DFT results

- Ti on H on 2-plane Si on GaP(110): PBEsol log₁₀(midgap DOS) 13.84 per eV and cm², work of separation W_sep 2.68 J/m²
- (110) GaP substrate covered with 3 atomic planes of ZnS followed by Ti: PBEsol log₁₀(midgap DOS) 13.10 per eV and cm², work of separation W_sep 1.18 J/m²